ZrSeS (space group P3m1), r2SCAN+rVV10 optimized structure / B3LYP (remark: it relaxed far from the starting structure) / computed band gap: 1.73 eV; vs experiment: ZrSeS (P-3m1): band gap = 1.46 eV (single crystal, n-type, approximate)